Ir₁₃Fe₃ (Amm2) was studied in r2SCAN, where its rms Fermi velocity equals 2.63 10⁵ m/s, its ħω_p,a equals 3.20 eV, its ωp,b equals 3.33 eV and its ħω_p,c equals 3.19 eV.

Within r2SCAN, Ga₂Co₅Mn (I4/mmm) is found to have an rms Fermi velocity of 6.35 10⁵ m/s.

Ir₃Si (I4/mcm) was studied in r2SCAN, where its rms Fermi velocity equals 2.35 10⁵ m/s, its ħω_p,a equals 2.44 eV, its ωp,b equals 2.44 eV and its ħω_p,c equals 2.82 eV.

Within r2SCAN, Co₃Fe₂Ge (P3̄m1) is found to have an rms Fermi velocity of 7.71 10⁵ m/s, a ħω_p,a of 5.48 eV, an ωp,b of 5.48 eV and a ħω_p,c of 4.79 eV.

Al₂CoY (Cmcm) was studied in r2SCAN, where its rms Fermi velocity equals 3.46 10⁵ m/s.

BiRhSr (Pnma) was studied in r2SCAN, where its rms Fermi velocity equals 4.10 10⁵ m/s, its ħω_p,a equals 2.70 eV, its ωp,b equals 3.63 eV and its ħω_p,c equals 3.09 eV.

Within r2SCAN, Al₁₆Co₇Ti₆ (Fm3̄m) is found to have an rms Fermi velocity of 1.57 10⁵ m/s, a ħω_p,a of 1.69 eV, an ωp,b of 1.69 eV and a ħω_p,c of 1.69 eV.

Within r2SCAN, Al₇Cu₅Sr (Imm2) is found to have an rms Fermi velocity of 7.94 10⁵ m/s, a ħω_p,a of 5.66 eV, an ωp,b of 4.77 eV and a ħω_p,c of 4.67 eV.

Al₆Tc (Cmcm) was studied in r2SCAN, where its rms Fermi velocity equals 5.45 10⁵ m/s.

Ni₉LuGd₂ (R3̄m) was studied in r2SCAN, where its rms Fermi velocity equals 2.58 10⁵ m/s, its ħω_p,a equals 3.09 eV, its ωp,b equals 3.09 eV and its ħω_p,c equals 2.47 eV.

Within r2SCAN, AlCo₃Mn₂ (Cmmm) is found to have an rms Fermi velocity of 3.67 10⁵ m/s, a ħω_p,a of 3.80 eV, an ωp,b of 2.37 eV and a ħω_p,c of 3.62 eV.

Lu6Cu23 (Fm-3m) was studied in r2SCAN, where its rms Fermi velocity equals 3.97 10⁵ m/s, its ħω_p,a equals 3.93 eV, its ωp,b equals 3.93 eV and its ħω_p,c equals 3.93 eV.

Within r2SCAN, Ir₇Tm₄Ge₆ (Im3̄m) is found to have an rms Fermi velocity of 3.86 10⁵ m/s, a ħω_p,a of 2.63 eV, an ωp,b of 2.63 eV and a ħω_p,c of 2.63 eV.

Co₅Fe₄ (I4/mmm) was studied in r2SCAN, where its rms Fermi velocity equals 5.53 10⁵ m/s, its ħω_p,a equals 6.37 eV, its ωp,b equals 6.37 eV and its ħω_p,c equals 6.76 eV.

Within r2SCAN, Rh₁₂Ba₂Sb₇ (P6̄) is found to have an rms Fermi velocity of 1.52 10⁵ m/s, a ħω_p,a of 1.35 eV, an ωp,b of 1.35 eV and a ħω_p,c of 1.89 eV.

La4PtCu3 (Pmm2) was studied in r2SCAN, where its rms Fermi velocity equals 3.66 10⁵ m/s, its ħω_p,a equals 3.41 eV, its ωp,b equals 3.89 eV and its ħω_p,c equals 2.83 eV.

Within r2SCAN, AlNiEr (P6̄2m) is found to have an rms Fermi velocity of 3.97 10⁵ m/s, a ħω_p,a of 3.43 eV, an ωp,b of 3.43 eV and a ħω_p,c of 5.35 eV.

Al₁₈Ta₂Mg₃ (Fd3̄m) was studied in r2SCAN, where its rms Fermi velocity equals 3.45 10⁵ m/s, its ħω_p,a equals 2.38 eV, its ωp,b equals 2.38 eV and its ħω_p,c equals 2.38 eV.

Within r2SCAN, Ir₂MnTa (Fm3̄m) is found to have an rms Fermi velocity of 5.88 10⁵ m/s, a ħω_p,a of 4.74 eV, an ωp,b of 4.74 eV and a ħω_p,c of 4.74 eV.

Within r2SCAN, SnAl₅Ca₅ (P6̄m2) is found to have an rms Fermi velocity of 4.10 10⁵ m/s, a ħω_p,a of 2.59 eV, an ωp,b of 2.59 eV and a ħω_p,c of 2.58 eV.

Within r2SCAN, Co6Al5Ge (Cmmm) is found to have an rms Fermi velocity of 6.18 10⁵ m/s.

Within r2SCAN, AgNiLu₂ (P4/mmm) is found to have an rms Fermi velocity of 6.35 10⁵ m/s, a ħω_p,a of 5.78 eV, an ωp,b of 5.78 eV and a ħω_p,c of 5.49 eV.

Within r2SCAN, orthorhombic NiGe (Pnma) is found to have an rms Fermi velocity of 7.02 10⁵ m/s, a ħω_p,a of 5.23 eV, an ωp,b of 5.48 eV and a ħω_p,c of 4.77 eV.

Al₄InRh₅ (P4/mmm) was studied in r2SCAN, where its rms Fermi velocity equals 6.66 10⁵ m/s, its ħω_p,a equals 4.66 eV, its ωp,b equals 4.66 eV and its ħω_p,c equals 4.51 eV.